Calculated properties

TiHf2 intermetallic (Cmmm) by PET-OMat-S (machine-learned potential) => wavenumber of the lowest-lying optical phonon at the Brillouin zone centre (negative if imaginary) -65.56 cm-1
MgScZnNi intermetallic (F-43m) by PET-OMat-S (machine-learned potential) => wavenumber of the lowest-lying optical phonon at the Brillouin zone centre (negative if imaginary) 94.75 cm-1
Mg2HgZnTe4 (P3m1) by DFT (r2SCAN) => wavenumber of the lowest-lying optical phonon at the Brillouin zone centre (negative if imaginary) 21.35 cm-1, κ_l,avg (300 K) 2.388 W/mK, κ_L (⊥ c, 300 K) 2.908 W/mK, κ_l,avg (300 K, no isotope scattering) 2.440 W/mK
Na2ScO6Cl (R-3) by SOGGA => wavenumber of the lowest-lying optical phonon at the Brillouin zone centre (negative if imaginary) 86.45 cm-1